Calculated properties

r²SCAN+SOC run on AuCu4Sb [F-43m] finished: volume = 14.3 Å^3/atom